First-principles data

| compound | symmetry | theory | remark | formation energy referenced to the Pm$\bar{3}$m phases of VCo$_{3}$ and VNi$_{3}$ [meV atom⁻¹] |
|---|---|---|---|---|
| VCoNi$_{2}$ | #123 | SevenNet-l3i5 (machine-learned potential) | doubtful: the cell and its end members may not have kept one structure | -1.380 |